Crystal & System & Method & IAO partial charge of Mo [e] & q$_{IAO}$(oxalate) [e] & IAO partial charge of the OH ligand [e] & oxo ligand charge (IAO) [e] & Mean IAO fragment charge per aquo ligand [e] & max q$_{IAO}$(H) [e] \\
\hline
aqueous [MoO(C2O4)(OH)(H2O)2] & distorted octahedral, doublet, ligand bound by 2 carboxyl O; ligand, in any protonation state: oxalate & ωB97M-V/SMD//B3LYP-D4 with no outer waters & 1.80 & -1.24 & -0.42 & -0.49 & 0.17 & 0.454 \\